Compound  Space group  Case  Method  Result
monoclinic Mo4Be3ZnN8  Pm  -  DFT (PBEsol)  modulus of rigidity (G) 146 GPa; E 373 GPa
trigonal Cr7AlO12  P3  transition: Curie  r2SCAN+U fit to orders, Monte Carlo  Curie temperature from exchange parameters fitted to energies of magnetic configurations 230 K
monoclinic FeNiCs2O4  P2_1/c  -  r2SCAN+U  net magnetic moment μ 0.0 μB/atom
rhombohedral Pd3C2  R-3m  -  r2SCAN meta-GGA  formation enthalpy 0.3 eV/atom
LiNbO3-type manganese metastannate(11-20)  -  -  r2SCAN+U  γ_surf 1.5 J m-2
orthorhombic Ni9CoY2  Pmma  -  r2SCAN meta-GGA  largest atom-resolved magnetic moment 1.90 μ_B; magnetisation μ0M 0.37 T; magnitude of the spin polarization at the Fermi level 56 %; energy gain of the FM state over the most stable alternative spin configuration 31 meV per magnetic atom
orthorhombic CdRb2OF2(1 1 4)  Immm  -  r2SCAN meta-GGA  γ_surf 0.3 J m-2
PbZr2O2  I4/mmm  -  r2SCAN meta-GGA  total DOS at the Fermi energy 0.476 per eV per atom
CdTlAs  Pnma  -  r2SCAN meta-GGA  formation enthalpy -0.1 eV/atom
trigonal Ru3Sr5  P321  -  r2SCAN meta-GGA  atomic volume 45 A^3/atom
monoclinic Ti2K5F13  Cm  -  r2SCAN meta-GGA  net magnetic moment μ 0.0 μB/atom
Ti3Te7  C2/m  -  r2SCAN+rVV10  density 6.16 g/cm³; energy above the convex hull of competing phases 18 meV/atom; E_coh 3.96 eV/atom; total DOS at the Fermi energy 0.38 per eV per atom